Calculated properties

- reaction SiH* → H* + Si* on Si-terminated C49-TiSi2(021) (axes a < c < b): r2SCAN+rVV10//rev-vdW-DF2 (remark: the same calculation in rev-vdW-DF2 missed its lab check) E_a from the adsorbed reactant 0.46 eV